Calculated properties

We ran LAK on kesterite-type copper zinc tin sulphide and found that its calculated E_gap (HOMO-LUMO) is 0.739 eV.

We ran HSE06@PBE on a neutral H interstitial in MgZnF4 (space group Cmmm) (under -2% of biaxial strain in the (001) plane ({001} on the underlying tetragonal axes), 24-atom cell) and found that its calculated E_gap (HOMO-LUMO) is 3.275 eV, its net spin magnetic moment per cell is 1 μ_B and its maximum local spin moment is 0.240 μ_B.

When a sheet of TiSTe (under +1% of biaxial strain in its plane) is calculated with DFT (r2SCAN), the calculated E_gap (HOMO-LUMO) is 0.000 eV.

We ran vdW-DF2 on the neutral point defect Ga_As (next to 4 Ga) in Ga2AlPAs2 (space group P3m1, no. 156) (24-atom cell) and found that its calculated E_gap (HOMO-LUMO) is 0.000 eV.

When the point defect Au_Ru in RuGe (space group Pm-3m, no. 221) (1 in 16) is calculated with DFT (PBEsol), the calculated E_gap (HOMO-LUMO) is 0.000 eV.

When the point defect Sb_Se (next to 1 Hg and 3 Mg) in ordered Mg0.5Hg0.5Se (space group P3m1, no. 156) (12.5% Sb) is calculated with AM05 (remark: doubtful: the moment doesn't fit the electron count, so bands are partly filled on this k-mesh), the calculated E_gap (HOMO-LUMO) is 0.000 eV.

When In6Te3Se2S (space group P3m1) is calculated with PBEsol+D3(BJ), the calculated E_gap (HOMO-LUMO) is 0.193 eV.

We ran hybrid DFT (HSE06) on the point defect Pd_Si in rutile-type silicon(IV) oxide (1 in 8) and found that its calculated E_gap (HOMO-LUMO) is 3.069 eV.

When C substituting for N (site 1 of 5) in Sc5Al3N8 (space group P-6m2) (12.5% C) is calculated with hybrid DFT (HSE06), the calculated E_gap (HOMO-LUMO) is 0.935 eV, the net spin magnetic moment per cell is 1 μ_B and the maximum local spin moment is 0.473 μ_B.

When the neutral point defect H_i in CuPt-ordered InP0.5As0.5 (space group R3m, no. 160) (28-atom cell) is calculated with PBEsol+D3(BJ), the calculated E_gap (HOMO-LUMO) is 0.000 eV.

When In4Ga12Te4SbSe11 (space group P3m1) is calculated with PBE+D3(BJ) (remark: doubtful: the moment doesn't fit the electron count, so bands are partly filled on this k-mesh), the calculated E_gap (HOMO-LUMO) is 0.000 eV.

We ran DFT (PBE) on ordered GaP0.5Sb0.5 (space group P-4m2, no. 115) and found that its calculated E_gap (HOMO-LUMO) is 0.000 eV.

We ran SCAN on TlAlSSe (space group R3m, no. 160) and found that its calculated E_gap (HOMO-LUMO) is 0.034 eV.

When In4Al2PSb5 (space group P3m1) is calculated with DFT (PBEsol), the calculated E_gap (HOMO-LUMO) is 0.000 eV.

We ran DFT (PBEsol) on the point defect As_Ge in Ca3GeO (space group Imma, no. 74) (1 in 6) and found that its calculated E_gap (HOMO-LUMO) is 0.000 eV.

When the neutral point defect Si_C (site 4 of 6) in TiSi5C6 (space group P3m1, no. 156) (48-atom cell) is calculated with DFT-LDA, the calculated E_gap (HOMO-LUMO) is 0.000 eV.

We ran DFT (PBE) on ordered Si0.5Sn0.5 (space group P3m1, no. 156) and found that its calculated E_gap (HOMO-LUMO) is 0.099 eV.

We ran TPSS on a neutral P interstitial in AlBNP (space group R3m) (28-atom cell) and found that its calculated E_gap (HOMO-LUMO) is 0.000 eV.

We ran DFT (r2SCAN) on the point defect As_Te in tellurium-I (1 in 27) and found that its calculated E_gap (HOMO-LUMO) is 0.000 eV.

When a neutral In vacancy in InN (space group F-43m) (32-atom cell) is calculated with PBE+D3(BJ), the calculated E_gap (HOMO-LUMO) is 0.000 eV.

When the point defect Ge_Al (site 3 of 3) in ordered In0.5Al0.5As0.5Sb0.5 (space group P3m1, no. 156) (1 in 9) is calculated with DFT (PBEsol), the calculated E_gap (HOMO-LUMO) is 0.000 eV.

When the neutral point defect As_Ga (site 2 of 2) in ordered Ga0.5Al0.5As (space group R3m, no. 160) (32-atom cell) is calculated with rev-vdW-DF2, the calculated E_gap (HOMO-LUMO) is 0.000 eV.

We ran DFT (PBEsol) on the point defect Li_Pb (site 1 of 2) in Pb4SnSe5 (space group C2/m, no. 12) (1 in 12) and found that its calculated E_gap (HOMO-LUMO) is 0.000 eV.

When the neutral point defect V_Ga (site 3 of 4) in ordered In0.2Ga0.8P0.6As0.4 (space group Cm, no. 8) (30-atom cell) is calculated with WC, the calculated E_gap (HOMO-LUMO) is 0.000 eV.

We ran DFT (PBE) on the point defect As_Si in elemental silicon (space group Ia-3, no. 206) (6.25% As) and found that its calculated E_gap (HOMO-LUMO) is 0.000 eV.

When P substituting for Si (site 1 of 5) in Ge3Si5 (space group R3m) (1 in 20) is calculated with PW91, the calculated E_gap (HOMO-LUMO) is 0.000 eV.

When the neutral point defect N_i in ordered Sc0.5Ga0.25Al0.25N (space group P3m1, no. 156) (32-atom cell) is calculated with HSEsol, the calculated E_gap (HOMO-LUMO) is 1.334 eV, the net spin magnetic moment per cell is 1 μ_B and the maximum local spin moment is 0.317 μ_B.

We ran DFT-LDA on the point defect As_S (site 4 of 4) in TiSn3S6Se2 (space group Cm, no. 8) (1 in 12) and found that its calculated E_gap (HOMO-LUMO) is 0.000 eV.

We ran B3LYP on the point defect N_O in normal spinel dizinc stannate (12.5% N) and found that its calculated E_gap (HOMO-LUMO) is 0.000 eV, its net spin magnetic moment per cell is 1 μ_B and its maximum local spin moment is 0.569 μ_B.

When a neutral As-on-Sb antisite (site 2 of 2) in In2AsSb (space group R3m) (32-atom cell) is calculated with DFT (PBE), the calculated E_gap (HOMO-LUMO) is 0.000 eV.

When Br substituting for Te in WMoSe3Te (space group P3m1) (1 in 4) is calculated with rev-vdW-DF2, the calculated E_gap (HOMO-LUMO) is 0.000 eV.

When a neutral Cd interstitial in Cd3HgZn4Se8 (space group R3m) (32-atom cell) is calculated with DFT (PBE), the calculated E_gap (HOMO-LUMO) is 0.148 eV.